HfCl4 adsorbed on a full inhibitor layer of hexafluoroacetylacetone (enol) (bound by Hhfac + OH* → C5HO2F6* + H2O; 2.5 per nm²), less one molecule per cell, on amorphous HfO₂ with 6.7 OH/nm² (1.19 nm² cell) was studied in r²SCAN+rVV10 (remark: one patch of a glass that a learned potential made; the reference layer relaxed to a lower form), where its shortest distance from the molecule's Cl to the surface's H equals 2.03 Å, its shortest distance from the molecule's Hf to the surface's O equals 2.10 Å, its height of the precursor's Hf above the undisturbed layer's top heavy atom equals -4.5 Å and its net Bader charge of the adsorbed molecule equals -0.14 e.